Simulation summary

[r²SCAN] Al4In2PSb5 (space group Aem2): mean distance from Al to its 4 nearest neighbours = 2.643 Å
[PBEsol] NbAu2 (space group P6/mmm), Cd substituting for Nb, 1 in 9: density of states within about 0.4 eV of the Fermi level = 0.404 states/eV per atom
[BEEF-vdW] NbTe₄ (space group #124): formation energy = -0.3 eV per atom
[r²SCAN] Co2Ni8Zn (space group C2/m): volume = 11 Å³ per atom